Simulation summary

tetragonal PtIr2Mn (P4/mmm) | r²SCAN | real dielectric function ε1(633 nm): -11 | imaginary part of the dielectric function at 633 nm: 29
tetragonal Zn2Ni5Si (I4/mmm) | r²SCAN | real dielectric function ε1(633 nm): -8.9 | imaginary part of the dielectric function at 633 nm: 17
trigonal Ga2Cu2LaCa (P-3m1) | r²SCAN | real dielectric function ε1(633 nm): -11 | imaginary part of the dielectric function at 633 nm: 10
tetragonal Al2FeB2 (P4/mbm) | r²SCAN | real dielectric function ε1(633 nm): 7.7 | imaginary part of the dielectric function at 633 nm: 15
La2Pt4In3 (Cmce) | r²SCAN | real dielectric function ε1(633 nm): -2.4 | imaginary part of the dielectric function at 633 nm: 16
orthorhombic Ga2Rh3Ti (Cmmm) | r²SCAN | real dielectric function ε1(633 nm): 13 | imaginary part of the dielectric function at 633 nm: 18
cubic BiRh3H (Pm-3m) | r²SCAN | real dielectric function ε1(633 nm): 23 | imaginary part of the dielectric function at 633 nm: 69
hexagonal V2YB6 (P6/mmm) | r²SCAN | real dielectric function ε1(633 nm): 5.3 | imaginary part of the dielectric function at 633 nm: 21